Compound & Symmetry & System & Theory & Remark & Result \\
\hline
amorphous InGaZnO_x (In/Ga/Zn molar ratio 2/3/1) & - & O atom (bonded to 1 In and 2 Ga at 1.84 to 2.26 Å), quenched structure 3, no defects & LAK on r2SCAN geometries & such values missed their lab check; a learned potential made the glass & quadrupole coupling C_Q of ¹⁷O 5.88 MHz \\
H_i defect in amorphous In-Sn oxide, cation ratio In:Sn = 9:1 & - & site mean & r2SCAN & a learned potential made the glass; probably too shallow; leaves out levels buried in the valence band, so may be too shallow & filled Kohn-Sham level of H relative to the conduction band minimum (charge -1) -0.67 eV \\
polar o-Hf$_{0.5}$Zr$_{0.5}$O$_{2}$ co-doped on the cation sublattice with Mg (3.12%) and Ta (6.25%) & - & mechanically free, single SQS configuration Zr$_{15}$Hf$_{14}$Ta$_{2}$MgO$_{64}$, uniform polarization flip, spacer layers turn polar and polar layers turn into spacers & HSE06 on r2SCAN+rVV10 geometries & another path to the same state is lower & calculated band gap (at the transition state) 5.8 eV \\
monoclinic HfO$_{2}$ & P2$_{1}$/c, monoclinic & $\mathrm{C_{O}}$-$\mathrm{Zr_{Hf}}$ pair, charge +3, spin 1/2, on the O site with 3 Hf at a mean 2.08 Å, about C1 symmetry, nucleus: O with 4 Hf at 2.12 to 2.28 Å, 2.52 Å from the atom with the most spin & DD-PBE0 on HSE06 geometries & - & isotropic ¹⁷O hyperfine coupling a -13.3 MHz; axial ¹⁷O hyperfine coupling b (A∥ = a + 2b) -3.43 MHz; quadrupole coupling eQVzz/h of ¹⁷O -1.07 MHz; net spin on the atom (in its Voronoi cell) 0.025 electrons \\
anatase TiO$_{2}$(001) hydroxylated to 4.7 terminal OH groups/nm² & - & C atom (in C12H21O2Ti; bonded to 3 C and Ti; one of 5 alike) of the adsorbed product of the step O-H* + Ti(C5Me5)(OMe)3 → O-Ti(C5Me5)(OMe)2* + MeOH, adsorbed at an areal density of 0.78/nm² & r2SCAN ΔSCF on r2SCAN+rVV10 geometries & its lab check passed, but had no case like this; the real surface's full reconstruction is left out; the product may have lower forms & core-level C 1s binding energy (from the vacuum level of the adsorbate-free surface, calibrated to one measured line) 289.78 eV \\
reaction SiHCl$_{3}$* → SiCl$_{3}$* + H* on Si-terminated IrSi(011) (axes b < a < c) precovered with 5.1 F per nm² & - & in-plane cell area 1.57 nm² & harmonic transition-state theory on optB88-vdW//rev-vdW-DF2 & the same calculation in rev-vdW-DF2 missed its lab check on clean surfaces' barriers; any barrier to entering the layer is left out; may be too fast, as any rise to the separated fragments isn't counted & log10 of the reaction probability per collision from the gas (300 °C, if the layer doesn't block it) -2.7 \\
In-Zn-O in the amorphous phase (In:Zn at. ratio 1:5) & - & O atom (bonded to 4 Zn; 2.93 Å from the defect) at an O vacancy with one H 2.3 Å away (charge -1; as H on metal; the missing O was bonded to 1 In and 4 Zn; the metals nearest to the vacant site are Zn at 1.5 Å, Zn at 1.7 Å, Zn at 2.0 Å, Zn at 2.4 Å and In at 2.4 Å) & LAK on r2SCAN geometries & such values missed their lab check; a learned potential made the glass; it may ionize in a larger cell; metals trap two of the electrons, and in HSE06 such forms are almost never as stable as charge +1; the sign means little, as η is near 1 & quadrupole coupling C_Q of ¹⁷O -2.82 MHz \\
Si$_{3}$H$_{8}$* → SiH$_{3}$SiH$_{2}$* + SiH$_{3}$* on Si-terminated Mo$_{3}$Si(110) with 3.7 PF$_{3}$ nm⁻² preadsorbed & - & in-plane cell area 1.35 nm² & optB88-vdW//rev-vdW-DF2 & the same calculation in rev-vdW-DF2 missed its lab check on clean surfaces' barriers; the layer rearranges into a higher form than its reference, and a lower one may exist & activation barrier from the adsorbed reactant 1.17 eV; reverse activation barrier from the separately adsorbed products 1.57 eV; energy of the transition state relative to the gas-phase reactant -0.14 eV; energy of the transition state less that on the clean surface, both relative to the gas 1.38 eV \\
amorphous InGaZnO_x (In/Ga/Zn molar ratio 1/4/1) & - & Ga atom (bonded to 4 O; 3.33 Å from the defect) at an O vacancy holding one H (charge +1; as H on metal; the missing O was bonded to 1 In, 2 Ga and 1 Zn; nearest metals Ga at 1.8 Å, Zn at 2.1 Å, Ga at 2.3 Å, In at 2.4 Å and Ga at 3.5 Å) & r2SCAN & such values missed their lab check; a learned potential made the glass & quadrupole coupling C_Q of ⁷¹Ga 14.3 MHz; field-gradient asymmetry η 0.18 \\
Mo(110), with half a layer of O in threefold hollows (2×1) & - & one impact of a neutral 50 eV Ar atom, incident at 30° from the normal, on a line that passes 0.18 Å from Mo at the top and 1.82 Å from O 1.1 Å above the top, slab at 0 K & r2SCAN molecular dynamics & one trajectory, not a mean & greatest depth of the Ar (below the host's highest atom, negative above it) -1.11 Å; closest approach of the projectile to any Mo atom 1.36 Å; closest approach of the projectile to any O atom 1.99 Å; greatest recoil energy of any of the slab's Mo atoms 32.53 eV; greatest recoil energy of any of the slab's O atoms 1.07 eV \\
Pb-alloyed BaTiO$_{3}$ perovskite with 2 Pb on the Ba sublattice per 8 formula units & - & single stress-free SQS cell, Cm & r2SCAN+rVV10 & not checked against measurements & mean bond length of Pb 2.714 Å; shortest bond of Pb 2.527 Å; effective coordination number of Pb 9.6; largest displacement of Pb from its ideal site 0.36 Å; mean bond length of Ba 2.822 Å; shortest bond of Ba 2.743 Å \\
Ga-Zn-O in the amorphous phase (Ga:Zn at. ratio 2:1) & - & Zn atom (bonded to 4 O; 3.27 Å from the defect) at an O vacancy (charge +2; the missing O was bonded to 2 Ga and 1 Zn; nearest metals Zn at 1.9 Å, Ga at 1.9 Å, Ga at 3.0 Å, Zn at 3.3 Å and Ga at 3.5 Å) & HSE06 on r2SCAN geometries & such values missed their lab check; a learned potential made the glass & quadrupole coupling C_Q of ⁶⁷Zn 26.1 MHz \\
Ru & P6$_{3}$/mmc, hexagonal & randomly distributed substitutional V on Ru sites, 3.1 defects per 100 lattice sites & PBEsol & - & root-mean-square displacement of the atoms from their lattice sites 0.01 Å; largest principal strain against the perfect crystal at equal volume (in any cell, uncertain by up to 2 points) 0.1 % \\
reaction in water of the HF$_{2}$⁻ anion with the silicon nitride model compound Si(NHSiH$_{3}$)$_{2}$(OH)-NHSiH$_{3}$ to break the Si–N bond & - & plus 3 explicit H2O, etchant conc. 1 M, proceeding associatively & LC-ωPBE-D3(BJ)/SMD//B3LYP-D4 & this method missed its lab check & Gibbs energy of the second intermediate relative to the separated reactants (adduct, 25 °C) 5.9 kJ/mol; Gibbs energy of the third intermediate relative to the separated reactants (adduct, 25 °C) 3.2 kJ/mol \\
amorphous InGaZnO_x (In/Ga/Zn molar ratio 1/2/1) & - & O atom (neighbours Ga at 1.95 Å (which has 4 O), Zn at 2.07 Å (3 O), Zn at 2.09 Å (5 O), In at 2.11 Å (4 O); 2.42 Å from the defect) at an O vacancy (charge 0; the missing O was bonded to 1 In, 1 Ga and 1 Zn; nearest metals Ga at 1.6 Å, Zn at 1.8 Å, In at 2.5 Å, Zn at 3.2 Å and Ga at 3.3 Å) & r2SCAN with half a core hole & such values missed their lab check; a learned potential made the glass & shift of the onset of the O K-edge absorption (relative to the same atom without the defect) -1.21 eV; shift of the centroid of the O K-edge absorption (relative to the same atom without the defect) -0.53 eV \\
Si$_{2}$N$_{2}$O & - & O knock-on, Si2N2O-type structure (a > b > c), 2 Si neighbours, 200 atoms, 0 K, knock-on launched ≈3° from [100], 18° off the nearest bonded-neighbour direction, 0.5 Å impact parameter with the Si atom 1.6 Å ahead, single 35.7 eV recoil & r2SCAN molecular dynamics & - & kinetic energy of the struck atom (at 27.63 fs) 5.21 eV; kinetic energy of the struck atom (at 42.29 fs) 2.67 eV; kinetic energy of the struck atom (at 62.03 fs) 0.64 eV; kinetic energy of the struck atom (at 93.98 fs) 0.24 eV; kinetic energy of the struck atom (at 139.11 fs) 1.12 eV; kinetic energy of the struck atom (at 208.19 fs) 0.09 eV \\
dissociation of SiH$_{3}$OCH(CH$_{2}$N(CH$_{3}$)$_{2}$)(CH$_{3}$)* into SiH$_{2}$OCH(CH$_{2}$N(CH$_{3}$)$_{2}$)(CH$_{3}$)* and H* on Ni(111) & - & - & optB88-vdW//rev-vdW-DF2 & not checked against measurements & reaction energy (each species adsorbed separately) -1.79 eV \\
reaction H2* + F* → HF* + H* on Ru/Si-terminated CsCl-type RuSi(110) precovered with 15.4 F per nm² & - & in-plane cell area 0.97 nm² & rev-vdW-DF2 & not checked against measurements; the surface itself rearranges; the layer rearranges into a lower form than its reference; an adsorbed state may be short-lived; the layer has a lower arrangement that the search missed; the search may have missed a lower arrangement of the layer; may include a further rebuilding of the surface; the layer is metastable & reaction energy (each species adsorbed separately) -0.70 eV \\
gas-phase ion-pair formation e⁻ + SiF4(NHMe2) → SiF4⁻ + HNMe2⁺ + e⁻ & - & - & CCSD(T)//ωB97X-D3(BJ) & not checked against measurements & thermochemical threshold energy at 0 K 9.32 eV \\
aqueous cleavage of the Si-N bond of Si(OPO(OH)2)(OH)2-NHSiH3 (a cluster model of nitride in phosphoric acid) by HO2⁻ (keeping its O-O bond) & - & plus 3 explicit H2O, etchant conc. 1 M, proceeding associatively & ωB97M-V/SMD//B3LYP-D4 & this method missed its lab check & electronic energy of the reactant complex relative to the separated reactants -161.8 kJ/mol; electronic energy of the first transition state relative to the separated reactants (Si-O forms and 2 H transfers) -111.8 kJ/mol; electronic energy of the intermediate relative to the separated reactants (adduct) -158.3 kJ/mol; electronic energy of the second transition state relative to the separated reactants (Si-N breaks) -137.5 kJ/mol; electronic energy of the product complex relative to the separated reactants -170.0 kJ/mol \\
monoclinic ZrO$_{2}$ & P2$_{1}$/c, monoclinic & $\mathrm{Ta_{Zr}}$-$\mathrm{V_{O}}$ pair, charge 0, spin 1/2, on the O site with 4 Zr at a mean 2.21 Å, about C1 symmetry, nucleus: Ta with 6 O at 2.03 to 2.22 Å, part of the defect and with the most spin & DD-PBE0 on HSE06 geometries & transition-metal guests' couplings missed their lab check; much of the isotropic part may be the PAW potential's error; the PAW potential made test molecules' isotropic parts too large; the orbital term is left out, and may be large; the isotropic part lacks core polarization & isotropic ¹⁸¹Ta hyperfine coupling a -310 MHz \\
ZrSiO$_{4}$ & I4$_{1}$/amd, tetragonal & $\mathrm{P_{Si}}$-$\mathrm{V_{O}}$ pair, charge 0, spin 1/2, about Cs symmetry, nucleus: O with 1 Si at 1.63 Å and 2 Zr at 2.16 to 2.19 Å, 2.16 Å from the atom with the most spin & r2SCAN on HSE06 geometries & - & quadrupole coupling eQVzz/h of ¹⁷O -2.82 MHz; net spin on the atom (in its Voronoi cell) 0.058 electrons \\
pristine Si(001)(2×1) & - & band of the bend of GeH bonded to Ge and two Si (2 modes per cell) at the reacting site after the step SiHCl3(g) → SiCl3* + H* (at the two atoms of one dimer (bare Ge and bare Ge)), in-plane cell area of 2.4 nm² & r2SCAN+rVV10 & the product may have lower forms & harmonic wavenumber (intensity-weighted mean) 559 cm-1; harmonic wavenumber with D in place of H 400 cm-1 \\
a Ge dangling bond (backed by two Si and one Ge) near the interface of SiO2 on relaxed Si0.25Ge0.75(001) & - & 0.9 Å into the Si0.25Ge0.75 from interface 1, total charge 0, reaction: Ge• + H2O → Ge-OH + H & LC-ωPBE & one path at one site in one model; the released atom ends up bonded, not free; the products have a lower arrangement; not checked against measurements & reverse barrier 0.59 eV; reaction energy (final less initial state) 0.70 eV \\